Simulation summary

- monoclinic Sn3In6Te11Se (space group Cm): r²SCAN+rVV10 average nearest-neighbor distance at the 6-coordinate In site 3.018 Å